Calculations on monoclinic CuMoO4 (copper molybdenum oxide) (space group C2/c, monoclinic) with r2SCAN+U yield a largest altermagnetic band splitting of 0.21 eV, an average AM spin splitting of 0.040 eV and an energy by which the lowest altermagnetic ordering is favored over its best non-AM competitor of 0.4 meV per magnetic atom. Calculations on tetragonal V2NiH6 (vanadium nickel hydride) (space group I4/mmm, tetragonal) with r²SCAN yield a theoretical density of 4.90 g/cm3, an energy above the convex hull of competing phases of 34 meV per atom, an E_coh of 3.27 eV/atom and a total DOS at the Fermi energy of 0.20 per eV per atom. Calculations on YFeBC (space group Pmc21) (double counting: fixed, bands: r2scan, kelvin: 600) with r2SCAN+DMFT at 600 K with a fixed double counting yield a DMFT magnetic-ion character of the band-edge states (lesser of the two edge values, 0 if there is no gap or a broad band defines it) of 0.00 %. With r2SCAN+rVV10, we obtain for monoclinic TaNF2 (space group P21, monoclinic) a theoretical density of 7.88 g/cm3, an energy above the convex hull of competing phases of -5 meV per atom and an E_coh of 6.35 eV/atom. With r²SCAN, we obtain for a (5-4-13)-oriented surface of rhombohedral Fe8Si (iron silicide) (space group R-3, rhombohedral) a work function of 4.05 eV. Calculations on monoclinic SrSc2SiO6 (space group C2, monoclinic) with r²SCAN yield a net magnetization of 0.00 μ_B/atom. Calculations on a (112)-oriented surface of tetragonal LiAlO2 (lithium aluminum oxide) (space group I-42d, tetragonal) with r²SCAN yield a specific surface energy of 1.85 J/m². With r2SCAN+U, we obtain for Cd4NiO5 (space group R-3m) a bulk modulus B of 158 GPa. Calculations on orthorhombic Cs4CuGaSe4 (cesium copper gallium selenide) (space group I222, orthorhombic) with HSE06 yield a calculated direct band gap of 2.72 eV. Calculations on orthorhombic CoB (cobalt boride) (space group Pnma, orthorhombic) with r²SCAN yield a modulus of elasticity in shear of 164 GPa and a modulus of elasticity of 422 GPa. Calculations on tetragonal Sc2RhIr11Sn2B2 (space group P4/mmm, tetragonal) with r²SCAN yield a bulk modulus B of 269 GPa. With r2SCAN+rVV10, we obtain for ZrAsF (space group P1) a theoretical density of 5.88 g/cm3, an energy above the convex hull of competing phases of 80 meV per atom, an E_coh of 5.63 eV/atom and a total DOS at the Fermi energy of 0.16 per eV per atom.